Simulation summary

ZrMoN2 [#149] by optB88-vdW -> density of states within about 0.4 eV of the Fermi energy 0.343 states/eV per atom
Co2MnNiB2 [#42] by MN15-L (remark: doubtful) -> calculated electronic band gap 0.0 eV